Calculated properties

Ge5SSeTe3(010) (space group Cm), 8.2 Å thick | DFT-PBE | ionization energy: 4.9 eV
C15 ZrV2 (space group Fd-3m), Ti substituting for Zr, 1 in 8 | DFT-PBEsol | density of states within about 0.4 eV of the Fermi level: 1.791 states/eV per atom
ordered GaSe0.5S0.5 (space group P-3m1), two-dimensional (2D) nanosheet, thickness of 2 layers | PBEsol+D3(BJ) | electron affinity: 4.0 eV
WS2 (space group P63/mmc), sheet, 1 layer | DFT (r2SCAN) (remark: doubtful: it includes the strain energy of another functional's geometry) | formation energy: -0.9 eV/atom
HfZrSi2Se2 (space group P4mm) | r2SCAN+rVV10 | volume: 19 Å³/atom
ZrHfSrBaO6 (space group Cm) | DFT-PBEsol | density: 6.996 g/cm³ | mean distance to the nearest neighbour: 2.180 Å | lattice constant a: 10.08 Å | lattice constant b: 5.836 Å | lattice constant c: 5.851 Å | β of the conventional cell: 125.5 °
CdTe (space group C2), Al substituting for Cd (site 2 of 2), under -1.5% of biaxial strain in the (10-10) plane, 1 in 12 | rVV10 (remark: doubtful: it includes the strain energy of another functional's geometry) | substitution energy: 0.7 eV
MoZrLiNaO6 (space group R3) | MACE-MPA-0 (machine-learned potential) | shear modulus (Hill average): 50.31 GPa | Young's modulus (Hill average): 128.2 GPa | elastic constant C11: 165.7 GPa | elastic constant C12: 56.51 GPa | elastic constant C13: 58.40 GPa | elastic constant C33: 174.1 GPa
Nb2CN(100) (space group C2/m), 6.7 Å thick | PET-OMat-S (machine-learned potential) | surface energy: 1.1 J/m2
Mg4ZrSnSi2N8 (space group P1) | DFT-PBE | lattice constant a: 5.099 Å | lattice constant b: 5.736 Å | lattice constant c: 6.792 Å
Ni (space group Fm-3m) | DFT-PBE | net magnetic moment: 0.6 μB/atom; vs experimental value: saturation moment per atom 0.616 μB (near 0 K)
Ta2O5 (space group Cmmm), (010) surface, 13.0 Å film | PW91 (remark: doubtful: it includes the strain energy of another functional's geometry) | surface energy: 0.5 J/m2
MoW2Ge2Si4 (space group Fmm2) | PET-OMAD-S (machine-learned potential) (remark: without LO-TO splitting) | highest zone-center phonon frequency: 389 cm-1
SnSi5(11-20) (space group P3m1), film thickness: 6.0 Å, termination: H | DFT (r2SCAN) | electron affinity: 3.3 eV
Ga3PAsSb(11-20) (space group P3m1), 8.1 Å thick | DFT-PBEsol | ionization energy: 4.9 eV
ordered Hf0.25Ti0.75(110) (space group Pmmm), 7.3 Å thick | DFT-PBE | density of states within about 0.2 eV of the Fermi level: 2.076 states/eV per atom